DFT results

Formula	Symmetry	Case	Functional	Remark	Substitution energy E_sub [eV]
cesium lithium bismuth chloride (Cs₂LiBiCl₆)	Fm3̄m, no. 225	point defect Pb_{Bi}, site fraction 1/4	DFT-HSE06	doubtful: it includes the strain energy of another functional's geometry	1.23
V-Mo compound V₄Mo₃	R3̄m, no. 166	point defect Mn_{V} (site 1 of 2), site fraction 1/16	DFT (LDA)	doubtful: it includes the strain energy of another functional's geometry	-0.13
Li2Tl	Cmcm	Pb substituting for Tl, 1 in 12	DFT-r2SCAN	-	-0.39
CaO (quicklime)	-	point defect Bi_{Ca}, site fraction 1/16	r²SCAN+D3(BJ)-ATM	-	7.13